Simulation summary

Task: estimate the HSE06 ΔSCF on r2SCAN+rVV10 geometries result for a surface Zr atom (bonded to 6 O, and to O of the adsorbate; 1.7 Å below the adsorbate-free surface's top heavy atom) beside intact adsorbed iPrOH on ZrO2(-111) (monoclinic, hydroxylated, bridging OH at 4.5 nm⁻²) (surface coverage 0.75 nm⁻²) (remark: its lab check passed, but had no case like this; a bond of the surface opens; less sure for a transition metal in a compound).
Answer: Zr 3d5/2 core-level shift with respect to the substrate line 0.07 eV